Computed values

Compound; System; Theory; Remark; Result
native oxide of molybdenum, modeled as amorphous MoO₃ with 4.1 OH per nm²; "reaction C4H12NOSi* + H2 → C4H13NOSi + H* at a full inhibitor layer of bis(dimethylamino)dimethylsilane (bound by SiMe2(NMe2)2 + H* → SiC4H12N* + C2H7N; 2.0 per nm²), surface cell area 1.46 nm²"; optB88-vdW//r2SCAN+rVV10; "r2SCAN+rVV10 missed its lab check on layers' densities and losses; one patch of a glass that a learned potential made"; "E_TS − E_IS, with the adsorbed state as initial state (IS) 2.11 eV; apparent activation energy relative to the separated reactants 1.92 eV; ΔE_r for forming the adsorbed products from the non-interacting reactants 0.64 eV; net reaction energy with reactants and products at infinite separation 2.36 eV; desorption energy of the gaseous by-product 1.72 eV"
amorphous Al₂O₃ with 7.2 OH per 100 Å² of surface; "(cyclopentadienyl)indium adsorbed on a full inhibitor layer of aniline (bound by aniline + OH* → C6H6N* + H2O; 4.5 per nm²), surface cell area 1.11 nm²"; r2SCAN+rVV10; "not checked against measurements; one patch of a glass that a learned potential made; the slab has a lower form"; non-dissociative adsorption energy (negative if bound) -0.35 eV